formula, space group, case, functional, remark, result
Sr2SI2, C2/m, -, HSE06+D3(BJ), -, computed bandgap energy 3.85 eV
tetragonal LaGe2TaO8, "I-4, no. 82", -, HSE06, -, computed widest DOS gap near the Fermi level EF 4.801 eV; computed occupied-unoccupied gap 4.801 eV
Ti2RhS4, C2/m, "(001) surface, 10.4 Å film", r2SCAN-L, -, electronic DOS in a window of about ±0.2 eV centered on the Fermi energy 0.562 states/eV per atom
tetragonal Rh3NiZn4, "P4/mmm, no. 123", "point defect Au_Ni, 1 in 4", PET-OMat-S (machine-learned potential), -, ΔE_sub -0.01 eV
rhombohedral Ge2BiGaTe5, "R3m, no. 160", "point defect Ge_Bi^0, 36-atom cell, from the pure elements", PET-OMAD-S (machine-learned potential), doubtful: it includes the strain energy of another functional's geometry, E_form 0.43 eV
monoclinic CuAlSTe (010) surface, "Cc, no. 9", 11.9 Å film, PBEsol, -, electron affinity (EA) 4.37 eV
PtPdAgAl, P4mm, -, optB88-vdW, -, electronic DOS in a window of about ±0.4 eV centered on the Fermi energy 0.269 states/eV per atom
monoclinic CaMg2Zn9 (100) surface, "C2/m, no. 12", 12.7 Å film, r2SCAN+D4, -, electronic DOS in a window of about ±0.2 eV centered on the Fermi energy 0.295 states/eV per atom
orthorhombic NiSn2, "Pnma, no. 62", -, PBEsol, -, bulk modulus K 78 GPa
cubic IrGe2, "Fm-3m, no. 225", -, r2SCAN, -, electronic DOS in a window of about ±0.2 eV centered on the Fermi energy 0.400 states/eV per atom; mean Fermi speed 7.455 10⁵ m/s
tetragonal BaAgSF (100) surface, "P4/nmm, no. 129", 8.4 Å film, PBEsol, -, valence band maximum below the vacuum level 4.02 eV
tetragonal Sr2Ag3AlSn4, "P-4m2, no. 115", -, PET-OMat-S (machine-learned potential), -, atomic volume 26.0 A^3/atom